a-InGaZnO$_4$ at a low density of 5.53 g/cm³, O atom (bonded to 1 In, 1 Ga and 1 Zn at 1.82 to 2.05 Å), melt-quench model no. 2, without defects; HSE06 on r²SCAN geometries (remark: such values missed their lab check; a learned potential made the glass); nuclear quadrupole coupling constant C_Q of ¹⁷O 4.86 MHz